Computed values

| formula | symmetry | case | method | remark | ¹¹⁹Sn isotropic hyperfine parameter [MHz] | anisotropic part (A∥ − a)/2 of the ¹¹⁹Sn hyperfine interaction [MHz] |
|---|---|---|---|---|---|---|
| rutile SnO₂ | P4₂/mnm, no. 136 | Y incorporated on the Sn sublattice, charge +1, spin 1, about C2v symmetry, nucleus: Sn with 6 O at 1.99 to 2.16 Å, 2.16 Å from the atom with the most spin, mean of 2 alike | r²SCAN on HSE06 geometries | the isotropic part lacks core polarization | 63.7 | 2.68 |